Computed values

We ran DFT-PBEsol on rhombohedral Cu2PdY4Zn (R-3m, No. 166) and found that its volume is 20.7 Å³ per atom. We ran SCAN on orthorhombic AsB2Ga2In2Sb5 (Pmm2, No. 25) and found that its density of states within about 0.4 eV of the Fermi level is 0.048 states/eV per atom. When orthorhombic CuMoO4 (Cmmm, No. 65) is calculated with r2SCAN-L, the magnetic moment is 0.15 μB per atom. We ran rVV10 on tetragonal Ni3Sn (I4/mmm, No. 139) (remark: doubtful: it includes the strain energy of another functional's geometry) and found that its formation energy is -0.10 eV per atom. When Ni3Sn (LT, P63/mmc) is measured, the formation enthalpy is -99.6 kJ/mol (298 K, nominal composition Ni0.74Sn0.26, tin solution calorimetry). We ran HISS on C9H5N (P-1) (at 1 GPa) (remark: doubtful) and found that its hole mass (harmonic mean over directions) is 3.409 m_e. We ran DFT-PBEsol on MnCl2 (P4/nbm) (remark: doubtful: differences from other cells or methods may come from unequal k-meshes, smearings or other settings) and found that its largest spin moment on one atom is 4.526 μB. When monoclinic ordered Hf0.25Zr0.75Se3 (Cm, No. 8) is calculated with r2SCAN+D3(BJ), the hole mass (harmonic mean over directions) is 0.561 m_e. We ran BEEF-vdW on hexagonal CaIr5 (P6/mmm, No. 191) (in the CaCo5 lattice) and found that its density of states within about 0.2 eV of the Fermi level is 1.069 states/eV per atom. When cubic CoCuNiW (F-43m, No. 216) (in the WRhCoCu lattice) is calculated with DFT-PBEsol, the mean distance to the nearest neighbour is 2.549 Å and the mean distance from the Ni site to its 8 nearest neighbours is 2.549 Å. When orthorhombic LaSn (Cmcm, No. 63) (+3% [100]/[010] shear strain) is calculated with SevenNet-0 (machine-learned potential), the energy relative to the unstrained cell is 0.855 meV/atom and the shear stress is 0.284 GPa. We ran DFT-r2SCAN on monoclinic Ca2Cu3O6Ru (C2/m, No. 12) and found that its magnetic moment is 0.25 μB per atom. When monoclinic InSbSn (Cm, No. 8) is calculated with DFT-HSE06, the density of states within about 0.4 eV of the Fermi level is 0.376 states/eV per atom. We ran vdW-DF on trigonal InO4W (P-3m1, No. 164) (remark: doubtful: it includes the strain energy of another functional's geometry) and found that its formation energy is -2.05 eV per atom. We ran MN15-L on elpasolite CoCs2F6K and found that its magnetic moment is 0.00 μB per atom. We ran DFT-PBEsol on AgFeBr2I2 (C2) and found that its formation energy is -0.45 eV per atom. We ran DFT (LDA) on hexagonal TiSe2 (titanium(IV) selenide) (P63mc, No. 186) (at 4 GPa) and found that its density of states within about 0.2 eV of the Fermi level is 0.361 states/eV per atom.